Computed values

The (100) surface plane of InAl4P2As3 [Imm2] (film thickness 6.0 Å) was studied in optB86b-vdW, where its ionization potential (IP) equals 5.2 eV.
Within r2SCAN+D4, a neutral Si vacancy in a sheet of AlPSiS (48-atom cell) (remark: doubtful) is found to have an ionization potential (IP) of 6.0 eV.
The (010) surface of Mg2Cd2S3Se [Cm] (10.3 Å film) was studied in DFT (r2SCAN), where its ionization potential (IP) equals 6.3 eV.
Within HSEsol, the (100) surface plane of CdZn4SeTe4 [Imm2] (film thickness 8.6 Å) is found to have an ionization potential (IP) of 5.9 eV.
The (11-20) surface plane of Cd3ZnS3Te [R3m] (film thickness 12.4 Å) was studied in hybrid DFT (HSE06), where its ionization potential (IP) equals 6.5 eV.
Within PBEsol+D3(BJ), the (101) surface plane of NaBeP [P4/nmm] (film thickness 13.0 Å) is found to have an ionization potential (IP) of 4.5 eV.
Within DFT (PBEsol), W substituting for Mo (site 3 of 3) in a sheet of TaMo3ReS10 (1 in 6) is found to have an ionization potential (IP) of 5.3 eV.
Within DFT (PBEsol), the (100) surface of In2AlNP2 [Imm2] (9.4 Å film) is found to have an ionization potential (IP) of 5.1 eV.